crystal, symmetry, case, theory, remark, ΔE_sub [eV]
Na2TiGeO5, P4/nmm, "Ga substituting for Ge, 1 in 4", DFT-HSE06, -, 2.67
hexagonal CdSe, -, "Sb on the Cd site (SbCd), on 1 of 18 sublattice sites", DFT-r2SCAN, doubtful, 2.85
L12 TaRh3, Pm-3m, "Cu substituting for Ta, 1 in 8", DFT-PBEsol, -, 3.14
α-As2Te3, C2/m, "Ga substituting for As (6-fold site), 1 in 12", DFT-HSE06, doubtful: it includes the strain energy of another functional's geometry, -0.55
SnSb2Te4, R-3m, "Ir on the Sb site (IrSb), on 1 of 8 sublattice sites", DFT (LDA), doubtful: it includes the strain energy of another functional's geometry, 0.54
Mg2PtPd, Cmmm, "Au substituting for Pt, 1 in 8", DFT-r2SCAN, -, 0.79
SrBi2O6, P-31m, "Hf substituting for Bi, 1 in 6", DFT-HSE06, doubtful: it includes the strain energy of another functional's geometry, -5.50
SnB4O7, Pmn21, "Ga substituting for B (site 1 of 2), 1 in 16", DFT-HSE06, doubtful: it includes the strain energy of another functional's geometry, 2.60
Cs2PoAt6, Fm-3m, "Te on the Po site (TePo), on 1 of 4 sublattice sites", DFT (LDA), -, 0.30
Ba2WO3F4, Cc, "H on the F site (HF) (site 3 of 4), on 1 of 16 sublattice sites", DFT-r2SCAN, -, 5.34
wolframite-type GaTaO4, P2/c, "Pt on the Ga site (PtGa), on 1 of 4 sublattice sites", DFT (LDA), doubtful: it includes the strain energy of another functional's geometry, 5.09
In6GaTe4Se3, Cm, "P on the Se site (PSe) (site 3 of 3), on 1 of 9 sublattice sites", PET-OMAD-S (machine-learned potential), doubtful, 0.76
BaZn2Sb2, I4/mmm, "Te on the Sb site (TeSb), on 1 of 10 sublattice sites", DFT-PBEsol, -, -0.39
A15 V3Ge, Pm-3n, "Sn substituting for V, 1 in 24", DFT-r2SCAN, -, 1.29
CoAuSn6, R-3, "Pt on the Au site (PtAu), on 1 of 4 sublattice sites", DFT-HSE06, doubtful, -0.72
In4Al3P4As3, Cm, "S on the P site (SP) (site 3 of 4), on 1 of 12 sublattice sites", PET-OMat-S (machine-learned potential), -, -0.29
Y5Ni2Te, Fmmm, "Br on the Te site (BrTe), on 1 of 4 sublattice sites", DFT-r2SCAN, -, 0.94
SnGeSe4, P1, "Sb on the Se site (SbSe) (site 3 of 4), on 1 of 24 sublattice sites", DFT-HSE06, doubtful: it includes the strain energy of another functional's geometry, 1.68
CdF2, P42/mnm, "Ga on the Cd site (GaCd), on 1 of 8 sublattice sites", DFT-HSE06, doubtful: it includes the strain energy of another functional's geometry, 0.26
BiAlF6, R-3, "Hf on the Bi site (HfBi), on 1 of 4 sublattice sites", DFT-HSE06, doubtful: it includes the strain energy of another functional's geometry, -3.96
Zr3GeO8, I-42m, "Sr on the Zr site (SrZr) (8-fold site), on 1 of 6 sublattice sites", DFT-r2SCAN, -, 7.46
Sr3Cu4Al2, C2/m, "Y on the Sr site (YSr) (15-fold site), on 1 of 9 sublattice sites", PET-OMAD-S (machine-learned potential), -, -0.32
Pt2Te3, C2/m, "Mg on the Pt site (MgPt) (next to 3 Pt and 3 Te), on 1 of 12 sublattice sites", PET-MAD-S 1.6 (machine-learned potential), doubtful: it includes the strain energy of another functional's geometry, 0.05
ZrPd7As2, I4/mmm, "Ta on the Zr site (TaZr), on 1 of 5 sublattice sites", MACE-MPA-0 (machine-learned potential), -, 1.51
Hf3Ta4NbC8, Cm, "P substituting for C (site 2 of 8), 1 in 24", DFT-r2SCAN, -, 1.30
rhombohedral BiAlO3, R3c, "Li substituting for Al, 1 in 8", AM05, doubtful: it includes the strain energy of another functional's geometry, 5.72
ZrTiTe4, P2/m, "S on the Te site (STe) (next to 1 Ti and 2 Zr), on 1 of 16 sublattice sites", rVV10, -, -1.18
CuBSe2, C2/m, "I on the Se site (ISe) (3-fold site), on 1 of 16 sublattice sites", PET-OMAD-S (machine-learned potential), -, 0.24
YScSb2, R-3m, "Sn on the Sb site (SnSb), on 1 of 14 sublattice sites", DFT-r2SCAN, -, 1.46
Sr2SnO4, Cmce, "Hf on the Sn site (HfSn), on 1 of 4 sublattice sites", vdW-DF2, doubtful: it includes the strain energy of another functional's geometry, -6.72
Sn3PtS5Se3, Pm, "Te on the S site (TeS) (site 1 of 5), on 1 of 10 sublattice sites", PET-OMat-S+D3(BJ) (machine-learned potential), -, 0.81
Cu3AsS2Se2, Fmm2, "Sb on the As site (SbAs), on 1 of 4 sublattice sites", r²SCAN+rVV10+SOC, doubtful: it includes the strain energy of another functional's geometry, -0.18